Simulation summary

We ran r2SCAN meta-GGA on an O atom (bonded to 1 In and 2 Ga; 3.39 Å from the defect) at an O vacancy holding one H (charge +1; as H on metal; the missing O was bonded to 1 In and 3 Ga; nearest metals Ga at 1.9 Å, Ga at 1.9 Å, Ga at 2.4 Å, In at 2.7 Å and Ga at 3.2 Å) in amorphous oxide of In and Ga in the atomic ratio 1:2 (remark: such values missed their lab check; a learned potential made the glass) and found that its ¹⁷O C_Q is 5.66 MHz and its EFG asymmetry parameter η is 0.22.
We ran r2SCAN meta-GGA on an O atom (bonded to 3 Ga at 1.84 to 1.89 Å) (the 2nd highest in coupling of 4 such) in amorphous Ga$_2$O$_3$ (a-Ga$_2$O$_3$) (quenched structure 5, no defects) (remark: such values missed their lab check; a learned potential made the glass) and found that its ¹⁷O C_Q is 5.99 MHz and its EFG asymmetry parameter η is 0.13.
When an O atom (bonded to 2 In and 1 Ga at 1.81 to 2.12 Å) in amorphous oxide of In and Ga in the atomic ratio 2:1 (quenched structure 7, no defects) is calculated with HSE06 on r2SCAN geometries (remark: such values missed their lab check; a learned potential made the glass), the ¹⁷O C_Q is 5.66 MHz.
When an O atom (bonded to 2 In, 1 Ga and 1 Zn; 2.75 Å from the defect) at an O vacancy holding one H (charge -1; as H on metal; the missing O was bonded to 2 In and 1 Ga; nearest metals Ga at 2.0 Å, In at 2.4 Å, In at 2.4 Å, Zn at 3.1 Å and Ga at 3.1 Å) in In-Ga-Zn oxide (amorphous, 2:1:3 metal atomic ratio) is calculated with r2SCAN meta-GGA (remark: such values missed their lab check; a learned potential made the glass; it may ionize in a larger cell; metals trap two of the electrons, and in HSE06 such forms are almost never as stable as charge +1; includes a lasting rearrangement of the glass), the ¹⁷O C_Q is -3.21 MHz and the EFG asymmetry parameter η is 0.71.
We ran LAK on r2SCAN geometries on an O atom (of a hydroxyl; neighbours Ga at 1.86 Å (which has 5 O), Zn at 1.94 Å (4 O); H at 0.983 Å; 0.98 Å from the defect) at interstitial H (charge -1; as a hydroxyl; nearest metals Zn at 2.4 Å, Ga at 2.5 Å, Ga at 2.6 Å, Zn at 2.7 Å and Ga at 3.0 Å) in amorphous oxide of Ga and Zn in the atomic ratio 1:1 (remark: such values missed their lab check; a learned potential made the glass; metals trap two of the electrons; includes a lasting rearrangement of the glass; the sign means little, as η is near 1) and found that its ¹⁷O C_Q is 5.64 MHz and its EFG asymmetry parameter η is 0.97.
When an O atom (bonded to 1 In and 2 Ga at 1.81 to 2.34 Å) in In-Ga-Zn oxide (amorphous, 3:2:1 metal atomic ratio) (quenched structure 8, no defects) is calculated with HSE06 on r2SCAN geometries (remark: such values missed their lab check; a learned potential made the glass), the ¹⁷O C_Q is 5.49 MHz.
When an O atom (bonded to 1 Ga and 2 Zn; 2.40 Å from the defect) at an O vacancy (charge 0; the missing O was bonded to 1 In, 1 Ga and 1 Zn; nearest metals In at 2.3 Å, Zn at 2.3 Å, Ga at 2.6 Å, Ga at 2.6 Å and Zn at 3.2 Å) in In-Ga-Zn oxide (amorphous, 1:4:1 metal atomic ratio) is calculated with r2SCAN meta-GGA (remark: such values missed their lab check; a learned potential made the glass; it may ionize in a larger cell; includes a lasting rearrangement of the glass), the ¹⁷O C_Q is 4.69 MHz and the EFG asymmetry parameter η is 0.30.
When an O atom (bonded to 4 Zn; 3.68 Å from the defect) at interstitial H (charge +1; as a hydroxyl; nearest metals In at 2.5 Å, Zn at 2.5 Å, Zn at 2.6 Å, Zn at 2.8 Å and Zn at 2.8 Å) in amorphous In-Zn oxide (In:Zn = 1:5) is calculated with r2SCAN meta-GGA (remark: such values missed their lab check; a learned potential made the glass; includes a lasting rearrangement of the glass), the ¹⁷O C_Q is 3.37 MHz and the EFG asymmetry parameter η is 0.54.